Simulation summary

With DFT-r2SCAN, we obtain for the (01-18) rhombohedral SrLa3Al6Th4Si6O10 surface (space group R3m) a surface energy of 1.0 J/m2.